Calculated properties

Sr2InGaO5 [Cmc21]; r²SCAN; Ga 4p electron count per atom (filled states) 0.8; band center ε_4p − E_VBM of occupied Ga states -3.08 eV; O 2p electron count per atom (filled states) 5.1; band center ε_2p − E_VBM of occupied O states -1.60 eV
C6H5IO [P21/c, no. 14]; r²SCAN+rVV10; C 2p electron count per atom (filled states) 2.9; band center ε_2p − E_VBM of occupied C states -5.04 eV; H 1s electron count per atom (filled states) 0.7; band center ε_1s − E_VBM of occupied H states -6.28 eV; O 2p electron count per atom (filled states) 4.8; band center ε_2p − E_VBM of occupied O states -2.20 eV
copper(II) tantalate [P42/mnm, no. 136]; r²SCAN; Cu 3d electron count per atom (filled states) 9.2; band center ε_3d − EF of occupied Cu states -2.79 eV; Ta 5d electron count per atom (filled states) 2.3; band center ε_5d − EF of occupied Ta states -5.33 eV; O 2p electron count per atom (filled states) 4.9; band center ε_2p − EF of occupied O states -4.05 eV
Ag2SbPS4 [Cm, no. 8]; r²SCAN; Ag 4d electron count per atom (filled states) 9.8; band center ε_4d − E_VBM of occupied Ag states -3.48 eV; Sb 5s electron count per atom (filled states) 1.9; band center ε_5s − E_VBM of occupied Sb states -8.63 eV; Sb 5p electron count per atom (filled states) 2.4; P 3p electron count per atom (filled states) 3.0
Y6CO3N2 [C2/m, no. 12]; r²SCAN; Y 4d electron count per atom (filled states) 1.6; band center ε_4d − EF of occupied Y states -3.88 eV; C 2p electron count per atom (filled states) 3.4; band center ε_2p − EF of occupied C states -2.45 eV; O 2p electron count per atom (filled states) 4.9; band center ε_2p − EF of occupied O states -6.04 eV
PbCdSnCl6 [P42nm, no. 102]; r²SCAN+rVV10; Pb 6s electron count per atom (filled states) 2.0; band center ε_6s − E_VBM of occupied Pb states -6.43 eV; Pb 6p electron count per atom (filled states) 1.2; Cd 4d electron count per atom (filled states) 10; band center ε_4d − E_VBM of occupied Cd states -7.65 eV; Sn 5s electron count per atom (filled states) 2.0
Ba3AgSi2O8 [C2/m]; r²SCAN; Ag 4d electron count per atom (filled states) 9.5; band center ε_4d − E_VBM of occupied Ag states -2.84 eV; Ba 5p electron count per atom (filled states) 5.9; band center ε_5p − E_VBM of occupied Ba states -10.67 eV; Si 3p electron count per atom (filled states) 0.9; band center ε_3p − E_VBM of occupied Si states -3.58 eV
Sr6In2ON [Fm-3m, no. 225]; r²SCAN+rVV10; In 5s electron count per atom (filled states) 1.6; band center ε_5s − E_VBM of occupied In states -4.91 eV; In 5p electron count per atom (filled states) 3.3; band center ε_5p − E_VBM of occupied In states -0.71 eV; O 2p electron count per atom (filled states) 5.4; band center ε_2p − E_VBM of occupied O states -3.47 eV